{"compound": "Ti2Se3S", "space_group": "Cm", "method": "PBE+D3(BJ)", "volume per atom [A^3/atom]": 20}
{"compound": "Zr₂WHfSi₄", "space_group": "Pm", "method": "DFT-r2SCAN", "volume per atom [A^3/atom]": 16}